When La4Ni3PtZn2 (Cm) is calculated with DFT-PBEsol, the D(E) averaged from about 0.4 eV below to about 0.4 eV above EF is 0.780 states/eV per atom, the shear modulus (VRH average) is 23.84 GPa, the isotropic Young's modulus in the Voigt–Reuss–Hill (VRH) scheme is 65.45 GPa, the highest Gamma-point phonon wavenumber of the calculated cell is 194.2 cm⁻¹, the excess enthalpy over a mechanical mixture of Immm La₂Ni₂Zn and Immm La₂Pt₂Zn is -0.339 meV/atom and the Poisson's ratio (Voigt–Reuss–Hill average) is 0.373.